{"compound": "gas-phase dissociative electron attachment e⁻ + Me2O → OCH3 + CH3⁻", "system": "parent molecule: dimethyl ether", "method": "CCSD(T)//ωB97X-D3(BJ)", "remark": "not checked against measurements", "0 K thermochemical threshold energy [eV]": 3.47}